DFT results

compound & space group & theory & remark & ΔE_mix vs. R-3m SrGeH6 and R-3m SrSiH6 [meV atom⁻¹] \\
\hline
GeH12SiSr2 & R-3m & PET-OMAD-S (machine-learned potential) & doubtful: the cell and its end members may not have kept one structure & 1.102 \\